Computed values

Crystal, System, Method, Remark, Thermochemical threshold energy at 0 K [eV]
MgBr⁺ + NH2⁻ channel in the electron-impact ion-pair dissociation of gas-phase MgBr(NH2), -, r2SCAN-D4//ωB97X-D3(BJ), not checked against measurements, 10.46
"gas-phase dissociative electron attachment e⁻ + Mo(C4H6)(CO)3 → Mo(CO)3⁻ + 1,3-C4H6", ligand: butadiene, PBE0-D3(BJ)//ωB97X-D3(BJ), not checked against measurements, 1.05
gas-phase dissociative electron attachment e⁻ + RuMeF3 → RuF3⁻ + CH3, -, PBE0-D3(BJ)//ωB97X-D3(BJ), not checked against measurements; a ground state's spin is unsure, -0.74
gas-phase electron-impact dissociative ionization WCl6 + e⁻ → Cl⁺ + WCl5 + 2e⁻, -, B2GP-PLYP-D3(BJ)//ωB97X-D3(BJ), not checked against measurements, 15.20
gas-phase dissociative attachment (e + Si(SiH3)Cl → SiH3 + SiCl⁻), -, r2SCAN-D4//ωB97X-D3(BJ), not checked against measurements, 0.88
gas-phase dissociative ionization e⁻ + RhMe(CO)3 → RhMe(CO)2 + CO⁺ + 2 e⁻, -, B2GP-PLYP-D3(BJ)//ωB97X-D3(BJ), not checked against measurements, 15.60
the gas-phase dissociative electron attachment e⁻ + TaClBr → TaBr⁻ + Cl, -, CCSD(T)//ωB97X-D3(BJ), "not checked against measurements; includes a large, rough spin-orbit shift; a ground state's spin is unsure", 3.74
dissociative attachment process e + MoSCl4 → S⁻ + MoCl4 in the gas phase, -, ωB97M-V//ωB97X-D3(BJ), "not checked against measurements; unsure, as CCSD(T) disagrees", 0.30